Calculated properties

Task: estimate the PET-MAD-S 1.6 (machine-learned potential) result for Rb2Li4PSb in Pmm2 (on the lattice of Cs2Li4PSb) (remark: without LO-TO splitting).
Answer: top zone-centre optical mode 437 cm^-1

Task: estimate the PET-OMat-S (machine-learned potential) result for Mg4HfSiO8 in F-43m.
Answer: longitudinal acoustic velocity (polycrystalline average) 7.062 km s⁻¹, speed of sound (shear waves, polycrystal) 3.723 km s⁻¹ and ΘD (elastic) 561.0 K

Q: What does r²SCAN give for ordered Ga0.4Al0.6N in I4/mmm?
A: The a-axis length is 2.910 Å, the cell length c is 20.60 Å, the mass per unit volume is 5.529 g/cm³, the mean nearest-neighbour distance is 2.036 Å, the minimum first-shell distance around N is 2.002 Å and the largest N–ligand distance in the first coordination shell is 2.081 Å.

Task: estimate the r²SCAN result for RbNiBiF6 in P3 (remark: doubtful).
Answer: electron effective mass 4.25 m_0

Q: What does GGA-PBEsol give for Ta4AlGa in I422?
A: The elastic stiffness coefficient c33 is 355.2 GPa, the elastic stiffness coefficient c44 is 149.9 GPa, the intraband plasma frequency ωp (isotropic average) is 3.894 eV, the ħω_p,ab is 3.400 eV, the c-axis unscreened plasma energy is 4.729 eV and the product of resistivity and electron mean free path, averaged over directions is 13.71 10⁻¹⁶ Ω m².

Q: What does revM06 give for Rb2InBiI6 in R-3 (on the lattice of Cs2InBiI6)?
A: The theoretical direct band gap is 2.979 eV.

Task: estimate the HSE result for RhIn2 in P4/mmm (remark: doubtful: it includes the strain energy of another functional's geometry).
Answer: formation enthalpy -0.51 eV atom⁻¹

Task: estimate the HISS result for RuNiCuGa in F-43m.
Answer: lowest q = 0 optical phonon frequency ν_opt (minus sign if imaginary) 206.7 cm^-1

Q: What does BEEF-vdW give for Pt2CuLi in Fm-3m (on the lattice of Pt2CuZn)?
A: The theoretical band gap Eg is 0.00 eV.

Q: What does SOGGA give for Cu2CdSnS2Se2 in C2?
A: The atomic volume is 22.1 Å^3/atom.

Q: What does PET-OMAD-S (machine-learned potential) give for Sr2AuSb in Amm2?
A: The formation enthalpy is -0.88 eV atom⁻¹.

Q: What does r²SCAN give for AgAlS2 in Pna21 (at 6 GPa) (remark: without LO-TO splitting)?
A: The top zone-centre optical mode is 502 cm^-1.

Q: What does HSE give for AcAg2BS4 in I222 (-1.2% uniaxial strain along [100]) (remark: doubtful)?
A: The strain energy Es is 0.731 meV atom⁻¹ and the uniaxial tensile stress (negative in compression) is -0.987 GPa.

Task: estimate the WC result for HfNb2C in Cmmm.
Answer: average DOS within approximately ±0.2 eV of the Fermi level 0.546 states/eV per atom and avg. Fermi velocity vF 3.493 10⁵ m/s

Q: What does vdW-DF-cx give for LiVCoAl in F-43m (-2.4% biaxial strain in the (001) plane)?
A: The atomic volume is 11.4 Å^3/atom.

Q: What does HSE give for BaCuSbSe3 in P21/m?
A: The theoretical direct band gap is 1.425 eV.

Q: What does HSE give for CsOsF6 in R-3m (on the lattice of FrOsF6)?
A: The theoretical band gap Eg is 3.73 eV.

Q: What does MACE-MPA-0 (machine-learned potential) give for Y2ZnIn in P4/mmm?
A: The isotropic shear modulus μ (Hill approximation) is 28.44 GPa, the isotropic Young's modulus in the Voigt–Reuss–Hill (VRH) scheme is 73.37 GPa, the elastic stiffness coefficient c11 is 82.48 GPa, the elastic stiffness coefficient c12 is 42.93 GPa, the elastic stiffness coefficient c13 is 48.87 GPa and the elastic stiffness coefficient c33 is 77.32 GPa.

Q: What does r2SCAN+rVV10 give for FrLiS in Cmcm?
A: The electron effective mass is 0.31 m_0.

Q: What does HSE give for PtTe in P63/mmc?
A: The theoretical band gap Eg is 0.00 eV.
In experiments on PtTe (orthorhombic), the band gap is 0 eV (a metal, no gap).

Q: What does rev-vdW-DF2 give for BN in Fmm2 (at 2 GPa)?
A: The lowest q = 0 optical phonon frequency ν_opt (minus sign if imaginary) is 734.6 cm^-1.

Q: What does r2SCAN+D4 give for BaSrCa2N8 in P2 (remark: doubtful: it includes the strain energy of another functional's geometry)?
A: The SrCaN4–BaCaN4 mixing energy (C2 endmembers as reference) is 7.316 meV atom⁻¹.

Q: What does r²SCAN give for FrCs2I3Cl6 in C2/m?
A: The average nearest-neighbor distance around Fr (CN = 8) is 3.728 Å and the average nearest-neighbor distance around Cs (CN = 8) is 3.699 Å.

Q: What does r²SCAN give for GaAl2AsP2 in Cm?
A: The atomic volume is 21.2 Å^3/atom.